Calculated properties

Compound	Space group	System	Functional	Remark	Result
monoclinic NbMo3S3Se5	Cm	neutral molybdenum vacancy defect (VMo) (next to 2 S and 4 Se), 24-atom cell	rev-vdW-DF2	-	near-Fermi-level density of states (DOS, window half-width ≈ 0.4 eV) 0.504 states/eV per atom
triclinic NaH4O2I	P-1	-	hybrid DFT (HSE06)	-	unit-cell parameter a 5.980 Å; length of lattice vector b 7.226 Å; lattice constant c 7.203 Å
trigonal PdF3	P321	(10-10) surface plane, 10.9 Å film	r²SCAN+SOC	doubtful: it includes the strain energy of another functional's geometry	surface energy γ 0.38 J/m²
monoclinic Zr5NbC6	C2/m	(010) surface plane, 9.8 Å film	DFT (PBEsol)	-	surface energy γ 3.44 J/m²
Mg2PbS3	-	(11-20) slab, about 8 Å thick (on the ordered crystal's own axes), with Hg for the outermost Pb	DFT (PBEsol)	-	mean nearest-neighbour (NN) spacing 2.444 Å; out-of-plane distance between the outermost atoms 6.850 Å; distance from a substituent to the closest unsubstituted atom of the slab 2.312 Å
triclinic Sn3Se2S2	P-1	-	PET-OMat-S (machine-learned potential)	-	cell volume per atom 28.2 Å³ per atom
orthorhombic Zr3TaSi2	Fmm2	(110) surface plane, 4.5 Å film	PET-MAD-S 1.6 (machine-learned potential)	-	surface energy γ 2.14 J/m²
monoclinic GdBiO4	P2_1/c	(001) surface plane, 3.9 Å film	DFT (PBEsol)	-	calculated energy band gap 0.33 eV
orthorhombic Fe5Ni6Ge	Immm	(001) surface plane, 5.2 Å film	SevenNet-l3i5 (machine-learned potential)	-	surface energy γ 2.46 J/m²
trigonal Co3AgCu2	P3m1	-	DFT (r2SCAN)	-	calculated energy band gap 0.00 eV
TiAl8	I4/mmm	-	SevenNet-l3i5 (machine-learned potential)	-	E_f -0.17 eV per atom
Zr5GeSb3	P63/mcm	Ga substituting for Ge, 1 in 4	hybrid DFT (HSE06)	-	ΔE_sub 0.16 eV
hexagonal La2CuZnSi2	P-6m2	neutral silicon vacancy defect (VSi) (next to 3 Zn), 24-atom cell	DFT (PBEsol)	-	near-Fermi-level density of states (DOS, window half-width ≈ 0.4 eV) 0.760 states/eV per atom
orthorhombic BaAg2InSn	Imm2	(100) surface plane, 9.4 Å film	DFT (r2SCAN)	-	mean nearest-neighbour (NN) spacing 2.894 Å; slab thickness d between the centres of the outermost atoms 6.973 Å; minimum interatomic distance 2.661 Å
orthorhombic ordered Zr2Se0.75S0.25	Imm2	-	PET-OMAD-S (machine-learned potential)	-	modulus of rigidity (Hill average) 49.84 GPa; Hill-averaged Young's modulus 129.2 GPa; highest Γ-point phonon frequency of the simulation cell 284.9 cm^-1; ΔE_mix vs. P63/mmc Zr2S and P63/mmc Zr2Se 6.741 meV per atom; Hill-averaged Poisson ratio 0.296; polycrystalline longitudinal sound velocity 5.082 km s⁻¹
orthorhombic Fe2Ir	Cmcm	(001) surface plane, 10.1 Å film	PBEsol+DMFT	not the ground state	calculated energy band gap 0.00 eV